Simulation summary

[r2SCAN+rVV10] amorphous Si40C44H60 (SiC:H, [H] = 42 at.%), reaction Si-Si + HF → Si-F + H-Si of one molecule with one Si-Si bond, at one 2.48 Å bond picked as typical, with the attacked Si bonded to 3 C and 1 Si, and the leaving Si to 3 C and 1 Si at angles of 99°, 107° and 110° to the bond, with the molecule beside it, before it reacts (remark: the glass is a bond-switching model): distance between the attacked and leaving Si atoms = 2.48 Å, distance of the molecule's fluorine atom from the attacked silicon atom = 5.28 Å, F–H distance (F from the molecule, H the transferred atom) = 0.97 Å, interatomic distance between the departing Si and the migrating H = 5.51 Å
[r2SCAN+rVV10] amorphous SiO_x network with stoichiometry x = 1.5 (represented by Si44O66), reaction Si-Si + HF → Si-F + H-Si of one molecule with one Si-Si bond, at one 2.34 Å bond picked as typical, with the attacked Si bonded to 2 O and 2 Si, and the leaving Si to 4 Si at angles of 96°, 97° and 104° to the bond, in the product (remark: the glass is a bond-switching model): distance between the attacked and leaving Si atoms = 3.55 Å, distance of the molecule's fluorine atom from the attacked silicon atom = 1.62 Å, F–H distance (F from the molecule, H the transferred atom) = 4.06 Å, interatomic distance between the departing Si and the migrating H = 1.50 Å